additional nickel atom in the amorphous SrTiO3 matrix, q = +1, ensemble mean over amorphous models, lowest-energy site in each / r2SCAN (remark: a learned potential made the glass) / atoms-in-molecules (AIM) charge on Ni: 0.70 e / net magnetic moment (spin): 1 μ_B
an extra Ni atom in amorphous AlN, charge +2, mean over cells' lowest sites / r2SCAN (remark: a learned potential made the glass) / atoms-in-molecules (AIM) charge on Ni: 0.59 e / net magnetic moment (spin): 0.0 μ_B